We ran DFT (r2SCAN) on the (100) surface of B2 TaRu in Pm-3m (ending in Ru over Ta) and found that its electron work function is 4.06 eV.

When Hᵢ in vacancy-ordered double perovskite Cs₂I₆Te is calculated with DD-RSH-CAM (remark: further charges may be stable), the E(+/0) - E_VBM is 1.46 eV, the donor ionization energy (+/0) is 0.80 eV, the acceptor ionization energy (0/−) is 2.00 eV and the E_CBM - E(0/−) is 0.26 eV.